{"compound": "amorphous In-Ga-Zn oxide (In:Ga:Zn = 1:4:1)", "system": "O atom (bonded to 3 In and 1 Ga; 2.69 Å from the defect) at an O vacancy holding one H (charge +1; as H on metal; the missing O was bonded to 2 Ga; nearest metals Ga at 1.8 Å, Ga at 2.4 Å, Zn at 2.7 Å, Ga at 2.9 Å and Zn at 3.0 Å)", "method": "r²SCAN", "remark": "not checked against measurements; a learned potential made the glass; without the cell's charged background, about 0.2 eV higher per unit of positive charge; with the core hole its sign may differ", "ΔE_B(O 1s, initial state) with respect to the pristine-film O average [eV]": 0.00, "defect-induced initial-state shift in the O 1s binding energy of the same atom [eV]": 0.06}
{"compound": "gaseous Ru(CO)", "system": "name: carbonylruthenium", "method": "G0W0@ωB97X-D3(BJ)//ωB97X-D3(BJ)", "remark": "not checked against measurements", "ionisation energy of occupied level 1, counted from the highest, degenerate levels grouped [eV]": 7.3, "ionisation energy of occupied level 2, counted from the highest, degenerate levels grouped [eV]": 7.7, "ionisation energy of occupied level 3, counted from the highest, degenerate levels grouped [eV]": 8.2, "ionisation energy of occupied level 4, counted from the highest, degenerate levels grouped [eV]": 8.9, "ionisation energy of occupied level 5, counted from the highest, degenerate levels grouped [eV]": 14.5, "ionisation energy of occupied level 6, counted from the highest, degenerate levels grouped [eV]": 17.7}
{"compound": "H2O adsorbed on Ru(10-15) precovered with 0.6 cymene per nm²", "system": "1.69 nm² cell, cymene: p-cymene", "method": "rev-vdW-DF2", "remark": "this method missed its lab check on clean surfaces; the search may have missed a lower arrangement of the layer", "E_ads (negative if bound) [eV]": -0.81}
{"compound": "one Zr atom on free-standing monolayer 1H-WS2 with a vacancy of one W and all its six S neighbours", "method": "RPBE on r2SCAN+rVV10 geometries", "remark": "the same calculation in r2SCAN+rVV10 missed its lab check; the empty opening is metastable", "E_b at the lowest-energy site, relative to the free atom (positive = bound) [eV]": 8.70, "transition-state energy relative to the isolated atom, for passage through the sheet [eV]": -8.39, "most favourable site energy, adatom on the perfect sheet taken as zero [eV]": -6.94, "transition-state energy for passing through the sheet, relative to an adatom on the pristine sheet [eV]": -6.64}
{"compound": "tungsten carbide WC", "space_group": "P-6m2, No. 187", "system": "Cr diffusion via vacancies, substituting for W, as a complex with a vacant W site", "method": "r²SCAN", "remark": "not checked against measurements; activation energies built on it missed their lab check", "migration barrier within the (001) plane [eV]": 3.69, "E_m (3D), upper bound [eV]": 4.20, "energy of the highest solute–vacancy exchange transition state above the lowest-energy solute–vacancy pair [eV]": 2.82}
{"compound": "added Y atom in a-In2O3", "system": "Fermi level in the centre of the gap", "method": "DD-PBE0 on r2SCAN geometries", "remark": "not checked against measurements; a learned potential made the glass", "ground-state charge state [e]": 3}
{"compound": "an extra Tl atom in porous organosilicate glass (SiCOH) with two methyl groups to three Si", "system": "Fermi level at mid-gap", "method": "DD-PBE0 on r2SCAN geometries", "remark": "not checked against measurements; the glass is a bond-switching model", "ground-state charge state [e]": 1}
{"compound": "hydroxylated h-La2O3(0001) with 10.0 OH nm⁻²", "system": "Cl atom (in Cl5Si2; bonded to Si) of the adsorbed product of the step O-H* + Si2Cl6 → O-Si(SiCl3)Cl2* + HCl (SiCl3 = trichlorosilyl), adsorbed at a surface density of 0.83 × 10¹⁴ per cm²", "method": "PBEsol ΔSCF on r2SCAN+rVV10 geometries", "remark": "its lab check passed, but had no case like this; one of several forms of this termination; the surface is metastable, as it has a lower form; the product may have lower forms; a little less sure, as it converged slowly", "Cl 2p3/2 core-level binding energy (CLBE, from the surface's pre-adsorption vacuum level, aligned to one measured peak) [eV]": 201.93}